DFT results

r2SCAN+rVV10 run on Tl2Ba3Se4 in P-3m1 finished: K0 = 32 GPa
r2SCAN+U+rVV10 run on MoOBr2 in Immm finished: E_form = -1.2 eV/atom
DFT (r2SCAN) run on cubic NaMn7O12 finished: magnetic moment = 1.3 Bohr magnetons per atom
r2SCAN+U run on CsTiF4 in P4/mmm finished: largest local moment = 0.70 μB, μ0M = 0.00 T, E(lowest non-FM order) − E(FM) = -21 meV per magnetic atom
HSE06 with spin-orbit coupling run on Na2PtH4 in I4/mmm finished: calculated band gap = 3.0 eV
r2SCAN+U run on Fe3Ti3O10 in Cm finished: magnetic moment = 0.0 Bohr magnetons per atom
DFT (PBE) run on Li10Si2As in R-3m finished: magnetic moment = 0.0 Bohr magnetons per atom
DFT (PBE) run on Ba3BeO3Te in R-3c finished: E_form = -2.4 eV/atom